Q: What does r²SCAN give for B$_{2}$Ru$_{2}$Y(101) surface in Fddd (remark: on (101), with the saddle 1.03 eV below the gas)?
A: The barrier to splitting gaseous H2O in r2SCAN is 0.00 eV.

Q: What does the study of a molecule's splitting in DFT (r²SCAN, on a path from the gas that only a learned potential relaxed) give for NTiZr$_{2}$(100) surface in Immm (remark: on (100))?
A: The barrier to splitting gaseous H2O in r2SCAN is 0.00 eV.

Q: What does r²SCAN give for the (010) surface of TaB in Cmcm (remark: on (010), with the saddle 0.99 eV below the gas)?
A: The barrier to splitting gaseous H2O in r2SCAN is 0.00 eV.

Q: What does r²SCAN give for Th6Mn23-type Fe$_{23}$Zr$_{6}$(100) surface in Fm-3m (remark: on the Zr4Fe3 side of (100), with the saddle 0.72 eV below the gas)?
A: The barrier to splitting gaseous H2O in r2SCAN is 0.00 eV.

Task: estimate the r²SCAN result for AgRhTi$_{4}$(001) surface in P4/mmm (remark: on the Ti side of (001), with the saddle 0.72 eV below the gas).
Answer: barrier to splitting gaseous H2O in r2SCAN 0.00 eV

Task: estimate the the study of a molecule's splitting in DFT (r²SCAN, on a path from the gas that only a learned potential relaxed) result for CsCl-type zirconium cobalt(110) surface (remark: on (110)).
Answer: barrier to splitting gaseous H2O in r2SCAN 0.00 eV

Q: What does r²SCAN give for the (0001) surface of Sc3Cu2Ga in P-3m1 (remark: on (0001), with the saddle 0.60 eV below the gas)?
A: The barrier to splitting gaseous H2O in r2SCAN is 0.00 eV.

Task: estimate the r²SCAN result for C$_{5}$Nb$_{3}$Ti$_{2}$(001) surface in Immm (remark: on (001), with the saddle 0.15 eV below the gas).
Answer: barrier to splitting gaseous H2O in r2SCAN 0.00 eV